Calculated properties

BeCdSSe in R3m, no. 160 was studied in PBEsol, where its volumetric mass density equals 4.668 g cm⁻³, its nearest-neighbor distance averaged over all atoms equals 2.229 Å, its cell parameter a equals 3.857 Å, its unit-cell edge length c equals 19.25 Å and its mean bond length between the Be site and its 4 nearest neighbours equals 2.259 Å.